Simulation summary

ZrNbW2N4 [Pmm2] by WC -> calculated band gap 0.0 eV